Calculated properties

As₂CoFe (100) (space group Pmn2₁), 5.1 Å thin film by DFT (PBE) (remark: doubtful) -> density of states within about 0.2 eV of the Fermi level 1.197 states/eV per atom